First-principles data

monoclinic IrSi$_2$ [C2/m], (11$\bar{1}$)-oriented surface
functional: PET-MAD
adsorption energy of whole CH4 by a learned potential, which relaxed the structures: -0.09 eV

hexagonal ThRhP [P6$_3$/mmc], (10$\bar{1}$2)-oriented surface
functional: PET-MAD
adsorption energy of whole CH4 by a learned potential, which relaxed the structures: -0.32 eV

hexagonal LaPdP [P6$_3$/mmc], (10$\bar{1}$2)-oriented surface
functional: PET-MAD
adsorption energy of whole CH4 by a learned potential, which relaxed the structures: -0.42 eV
energy of CH4's fragments side by side by a learned potential, which relaxed the structures: 0.23 eV

hexagonal TbNiAl [P$\bar{6}$2m], (11$\bar{2}$1)-oriented surface
functional: PET-MAD
adsorption energy of whole CH4 by a learned potential, which relaxed the structures: -0.39 eV
energy of CH4's fragments side by side by a learned potential, which relaxed the structures: -0.79 eV